Task: estimate the r2SCAN result for MgZn2SSe2 in Imm2.
Answer: computed direct gap Eg,dir 2.356 eV